Calculated properties

the product complex of the gas-phase ligand exchange SiF4 + Al(N(CH3)2)3 → SiF3N(CH3)2 + Al(N(CH3)2)2F (total electron spin 0) was studied in ωB97X-D3(BJ), where its Al–F distance (bond formed in the reaction) equals 1.67 Å and its Mayer bond order for the aluminum–fluorine bond established in the course of the reaction equals 1.09.
the exchange reaction IrF6(g) + Al(N(CH3)2)3(g) → Ir(N(CH3)2)F5(g) + Al(N(CH3)2)2F(g) was studied in ωB97X-D3(BJ), where its Al-F bond length in the second product (bond formed by the reaction) equals 1.66 Å, its Mayer's bond order for the new aluminum-fluorine bond in the second-listed product equals 1.05 and its Hirshfeld (stockholder) charge on the second product's Al atom equals 0.64 e.